DFT results

* NiNb5(010) [Cmmm], 13.2 Å film: DFT-HSE06 calculated band gap E_g 0.0 eV
* SnInPd4Mn2 [R-3m], neutral In vacancy, 32-atom cell: PBEsol+DMFT maximum long-time d-shell magnetic moment in the paramagnetic phase 4.030 μ_B, largest unscreened (instantaneous) d-shell local moment 4.106 μ_B
* Al2Zn2Ca [P4/nmm], Sn dopant on a Zn site (5-fold site), 25% Sn: M06-SX electronic density of states near the Fermi level (within about 0.4 eV) 0.201 states/eV per atom
* InAl3As3Sb [R3m], (11-20) surface, 8.4 Å film: DFT-PBEsol specific surface energy 0.6 J m-2
* Ru6WTa [P4/mmm], neutral B interstitial, 32-atom cell, from the pure elements: MACE-MPA-0 (machine-learned potential) E_form -1.0 eV
* In3Mg2Ca3(010) [Immm], 9.8 Å film: DFT-PBEsol E_vac − E_F 3.3 eV
* Lu4Sr3O9 [R3], neutral Lu-on-Sr antisite defect (site 1 of 3), 32-atom cell, from the pure elements: DFT-r2SCAN E_form 1.1 eV
* Al2Rh3W [P4/mmm]: DFT-r2SCAN electronic density of states near the Fermi level (within about 0.2 eV) 0.291 states/eV per atom